Simulation summary

Q: What does r2SCAN give for the (001) surface plane of Fe4CoAl (P4/mmm)?
A: The surface energy is 2.04 J/m2.

Q: What does r2SCAN give for the (10-10) surface plane of UIr3B2 (P6/mmm)?
A: The surface energy is 2.11 J/m2.

Task: estimate the r2SCAN result for the (110) surface of Li3Mg8Ag (C2/m).
Answer: surface energy 0.77 J/m2

Q: What does PBEsol give for the (001) surface plane of Ho2Re2C3 (C2/m)?
A: The surface energy is 2.04 J/m2.

Q: What does r2SCAN give for the (11-1) surface plane of Mg2ZrO4 (C2/m)?
A: The surface energy is 1.04 J/m2.

Q: What does r2SCAN give for the (112) surface plane of Sc3Ni3Zn (Cmcm) (spin-unpolarized)?
A: The surface energy is 1.64 J/m2.

Task: estimate the r2SCAN result for the (112) surface plane of TiNb4Mo3 (Pmmm).
Answer: surface energy 2.50 J/m2

Task: estimate the r2SCAN result for the (01-18) surface plane of Ti3Al2 (R-3m).
Answer: surface energy 2.01 J/m2

Task: estimate the r2SCAN result for the (10-2) surface plane of K2Mg2O3 (P21/c).
Answer: surface energy 0.72 J/m2

Q: What does r2SCAN give for the (111) surface plane of Al2Te4O11 (P21/c) (remark: perhaps lowered by a distortion)?
A: The surface energy is 0.62 J/m2.

Task: estimate the r2SCAN result for the (211) surface plane of CoMn2O4 (I41/amd).
Answer: surface energy 1.21 J/m2

Task: estimate the r2SCAN result for the (112) surface of HfCoGa5 (P4/mmm) (no spin).
Answer: surface energy 1.05 J/m2